Calculated properties

Task: estimate the r²SCAN+U result for rhombohedral Ti2V(PO4)3 (space group R-3c, No. 167).
Answer: bulk over shear modulus 2.16, longitudinal sound speed 8.50 km/s, transverse sound speed 4.55 km/s, mean sound speed 5.08 km/s, Debye temperature 656 K and minimum lattice thermal conductivity 1.8 W/(m K)

Q: What does r2SCAN meta-GGA give for tetragonal Rh3GeB (space group P4/mbm, No. 127)?
A: The resistivity times mean free path along worst axis is 91.1 ×10⁻¹⁶ Ω m².

Q: What does r2SCAN meta-GGA give for orthorhombic HfZr2IrAg2Al3 (space group Amm2, No. 38) (remark: metallic, and in good metals electrons carry most of the heat)?
A: The bulk over shear modulus is 2.29, the longitudinal sound speed is 4.99 km/s, the transverse sound speed is 2.62 km/s, the mean sound speed is 2.93 km/s, the Debye temperature is 332 K and the minimum lattice thermal conductivity is 0.82 W/(m K).

Q: What does r²SCAN shifted to the HSE06 gap give for NaTl3Nb4O9(PO4)2 (space group Ama2)?
A: The refractive index at 589 nm (along a) is 2.23, the refractive index at 589 nm (along b) is 2.18 and the refractive index at 589 nm (along c) is 2.15.

Q: What does r²SCAN+rVV10 give for monoclinic Y4ScSe7 (space group Cm, No. 8)?
A: The nearest neighbours (Sc–Se) is 2.67 Å and the nearest neighbours (Y–Se) is 2.79 Å.

Task: estimate the r2SCAN meta-GGA result for tetragonal ZrNiGa5 (space group P4/mmm, No. 123).
Answer: width of hyperbolic range 0.00 eV and mean interband ε2 from 800 to 2500 nm 33

Q: What does r²SCAN+U give for orthorhombic BaCo(SeO3)2 (space group Pnma, No. 62)?
A: The calculated least direct gap slope with log volume is 1.98 eV, the log moment slope with log volume is -0.01 and the hydrostatic bulk modulus is 50.2 GPa.

Q: What does HSE06 hybrid DFT give for triclinic FeS6F2 (space group P-1, No. 2)?
A: The calculated band gap is 2.4 eV.

Q: What does r2SCAN meta-GGA give for tetragonal La2RhPdAs2O2 (space group P-4m2, No. 115)?
A: The mean Bader basin volume (La) is 19.8 Å³, the mean Bader basin volume (Rh) is 18.9 Å³, the mean Bader basin volume (Pd) is 18.4 Å³, the mean Bader basin volume (As) is 22.2 Å³ and the mean Bader basin volume (O) is 13.7 Å³.

Q: What does r2SCAN meta-GGA give for monoclinic Hf4NiGe4 (space group C2/m, No. 12)?
A: The mean Bader charge (Hf) is 1.41 e, the mean Bader charge (Ni) is -0.57 e and the mean Bader charge (Ge) is -1.27 e.

Q: What does r2SCAN meta-GGA give for tetragonal Cu2In3Ga (space group P-4m2, No. 115) (remark: metallic, and in good metals electrons carry most of the heat)?
A: The electronic thermal conductivity by Wiedemann Franz at 300 K is 110 W/(m K), the bulk over shear modulus is 2.26, the longitudinal sound speed is 3.91 km/s, the transverse sound speed is 2.07 km/s, the mean sound speed is 2.31 km/s, the Debye temperature is 255 K and the minimum lattice thermal conductivity is 0.62 W/(m K).

Task: estimate the r2SCAN meta-GGA result for tetragonal Na3AgCl4 (space group I4/mmm, No. 139).
Answer: elastic constant (C11) 60.5 GPa, elastic constant (C12) 16.4 GPa, elastic constant (C13) 18.3 GPa, elastic constant (C33) 61.6 GPa, elastic constant (C44) 12.0 GPa and elastic constant (C66) 12.1 GPa